Compound & Symmetry & Functional & Crystal density [g cm⁻³] & E$_{hull}$ (compound itself excluded from the hull) [meV per atom] & Cohesive energy [eV atom⁻¹] & Density of states at the Fermi level [per eV per atom] \\
\hline
monoclinic Cs$_3$Ru$_4$P$_5$ & C2/m & r2SCAN+rVV10 & 5.50 & 33 & 4.57 & 0.28 \\
Hf3ZrNi2 & Fmm2 & PBE & 11.35 & 5 & 6.16 & 0.95 \\